Calculated properties

Mo3S4Se2, neutral Mo vacancy (next to 3 S and 3 Se) in a sheet, 27-atom cell, from the pure elements / GGA-PBEsol / formation energy 6.8 eV
trigonal Al$_{3}$PAs$_{2}$ (P3m1), neutral phosphorus vacancy, 24-atom host supercell, chemical potentials taken from the elemental phases / r²SCAN / formation energy 4.5 eV
W4SeS7 (Cm), neutral S vacancy (site 5 of 7), 24-atom cell, from the pure elements / r2SCAN+D3(BJ) / formation energy 3.5 eV
orthorhombic Ga$_{3}$AlN$_{2}$As$_{2}$ (Cmm2), neutral arsenic antisite on the gallium site (site 1 of 2), 32-atom host supercell, chemical potentials taken from the elemental phases / GGA-PBEsol / formation energy 1.3 eV
monoclinic TiSiN$_{2}$O (Cc), neutral titanium vacancy, 40-atom host supercell, chemical potentials taken from the elemental phases / r²SCAN (remark: doubtful) / formation energy 13.3 eV
CeIr2Si2 (P4/nmm), neutral Si vacancy (5-fold site), 30-atom cell, from the pure elements / PET-OMat-S (machine-learned potential) / formation energy 3.7 eV
rhombohedral Rb$_{2}$O$_{6}$IBr (R3m), neutral iodine self-interstitial, 30-atom host supercell, chemical potentials taken from the elemental phases / r²SCAN / formation energy 2.1 eV
rhombohedral Zn$_{2}$SeTe (R3m), neutral zinc vacancy (next to 1 Se and 3 Te), 28-atom host supercell, chemical potentials taken from the elemental phases / SevenNet-l3i5+D3(BJ) (machine-learned potential) / formation energy 1.6 eV
theta-aluminium oxide (C2/m), neutral oxygen vacancy (site 1 of 3), 30-atom simulation cell, O-rich chemical potentials / MACE-MPA-0 (machine-learned potential) / formation energy 7.5 eV
triclinic W$_{3}$MoS$_{4}$Se$_{4}$ (P1), neutral selenium self-interstitial, 24-atom host supercell, chemical potentials taken from the elemental phases / PBE+D3(BJ) / formation energy 3.3 eV
trigonal W$_{3}$MoN$_{4}$ (P3m1), neutral tungsten vacancy (site 3 of 3), 32-atom host supercell, chemical potentials taken from the elemental phases / PET-OMAD-S (machine-learned potential) / formation energy 2.1 eV
rhombohedral SnSi$_{3}$CGe$_{3}$ (R3m), neutral silicon antisite on the carbon site, 32-atom host supercell, chemical potentials taken from the elemental phases / PET-OMat-S (machine-learned potential) / formation energy -0.8 eV